Au6Ag2Ge (Cmmm), (010) surface, 14.1 Å film
functional: EV93
work function: 4.22 eV

AuCu3Sn4 (P-3m1, no. 164)
functional: r2SCAN
lattice constant a: 4.197 Å
lattice constant c: 10.31 Å
density: 9.110 g/cm³
mean distance to the nearest neighbour: 2.620 Å
shortest distance between two atoms: 2.483 Å